First-principles data

crystal	symmetry	functional	result
Ba<sub>2</sub>TiPtO<sub>6</sub>	Fm-3m	PET-OMAD-S (machine-learned potential)	compression modulus 175 GPa
HfNi	P4/nmm	HSE06	calculated band gap 0.00 eV